r²SCAN gives a (001) film of Mg2Ag (approximately 10 Å thick) a density of electronic states g(E) within roughly 0.2 eV on either side of the Fermi level of 0.296 states/eV per atom.
PBE0@PBE predicts that a neutral S vacancy (VS) (site 2 of 3) in Ga4SeS3 (space group P3m1, #156) (calculated in a cell of 32 atoms) has a theoretical widest band gap in the vicinity of the Fermi level of 1.562 eV and a theoretical energy gap between occupied and unoccupied states of 1.562 eV.
revPBE gives In at the Ba position (InBa) (site 2 of 2) in Ba3Zr2HfO9 (space group P-3m1, #164) (1 of 6 replaced) (remark: doubtful: the moment doesn't fit the electron count, so bands are partly filled on this k-mesh) a net spin magnetic moment per cell of 0.875 μB and a maximum local spin moment of 0.471 μB.
GGA-PBE predicts that a (11-20)-oriented surface of Al2CS (space group R3m, #160) (t_film = 8.6 Å) has an average nearest-neighbor distance of 2.017 Å, a slab thickness between the outermost nuclei of 7.399 Å and a minimum interatomic distance of 1.848 Å.
rev-vdW-DF2 predicts that NbP (space group I41md, #109) (remark: doubtful: it includes the strain energy of another functional's geometry) has a ΔEf of -1.05 eV per atom.
GGA-PBEsol predicts that Al at the Si position (AlSi) in Si3GeO8 (space group R-3, #148) (1 of 6 replaced) has a lattice parameter a of 6.494 Å, a c lattice constant of 7.743 Å, an average bond length at the dopant site (6 nearest neighbors) of 1.917 Å and a change in average atomic volume of 1.658 %.
PBE+D3 predicts that Pb at the Au position (PbAu) in Au2S (space group Pn-3m, #224) (1 of 16 replaced) (remark: doubtful: it includes the strain energy of another functional's geometry) has an energy of substitution of 0.89 eV.
r²SCAN predicts that the (001) surface of Pb2SeTe (space group P-1) (7.3 Å film) has an ionization potential (IP) of 4.24 eV.
GGA-PBEsol gives Si3C (space group Pmn21) a density of electronic states g(E) within roughly 0.2 eV on either side of the Fermi level of 0.147 states/eV per atom.
LDA gives a (101) film of RuNiSi4 (≈13-Å-thick layer, film plane {111} in the underlying cubic frame) a work function φ of 5.11 eV.
GGA-PBE predicts that Na12Au2CuAgO8 (space group Amm2, #38) (remark: doubtful) has a reciprocal of the direction-averaged inverse hole effective mass of 9.033 mₑ.
MACE-MPA-0 (machine-learned potential) predicts that Ba2NbSnO6 (space group P4/mmm, #123) has an atomic volume of 14.8 A^3/atom.